DFT results

- ordered Cd2Sn0.5Si0.5O4 [P2/m], under 4.5 GPa pressure: optB88-vdW me* 0.15 mₑ
- Ni2PdHfSi4 [Pm]: r2SCAN (remark: doubtful: it relaxed to a cell whose proportions differ from the given one's by over 8%) mean atomic volume 13.7 A^3/atom
- Nb2PbO6 [Pmma]: GAM median optical transition energy E_med 4.889 eV
- ordered Hf0.5Ti0.5PdGe2 [P4mm], lattice fixed to that of HfTiNi2Ge4: r2SCAN elastic modulus C33 263.2 GPa, elastic modulus C44 96.45 GPa, Poisson's ratio (Voigt–Reuss–Hill average) 0.297, longitudinal acoustic velocity (polycrystalline average) 5.474 km/s, transverse acoustic velocity vT in polycrystalline form 2.940 km/s, Debye temperature from elastic constants 395.1 K
- Cd2PbS3 [P3m1]: r2SCAN formation energy per atom -0.65 eV atom⁻¹
- AlAuTe2 [I-42d]: optPBE-vdW mean atomic volume 31.3 A^3/atom
- CrB-type YGe [Cmcm]: HISS transverse acoustic velocity vT in polycrystalline form 3.292 km/s, Debye temperature from elastic constants 383.4 K
- NiKO6I [P312], uniaxial strain ε = +1.2% along [0001]: vdW-DF-C09 harmonic mean of the directional hole effective masses 4.088 mₑ, E(ε) − E(0) 0.305 meV atom⁻¹, uniaxial stress (+ tensile, − compressive) 0.554 GPa